First-principles data

When the (11-20) face of Ba6IrPt in R-3 (7.6 Å thick film) is calculated with TASK, the work function φ is 1.60 eV. We ran HSE06 on LaRu2Sb2 in Fmmm and found that its DOS within ~0.4 eV of EF is 0.321 states/eV per atom.